First-principles data

Q: What does r2SCAN give for a vanadium substitutional on Si neighboring a Cl substitutional on C in 4H-silicon carbide in #186 (in its lowest form at each charge) (remark: the spin is unsure; not checked against measurements)?
A: The (+2/+1) CTL above the VBM is 1.71 eV, the linear pressure coefficient of ε(+2/+1) − E_VBM is 8 meV/GPa and the d(EC − ET)/dp, +2/+1 level is -6 meV/GPa.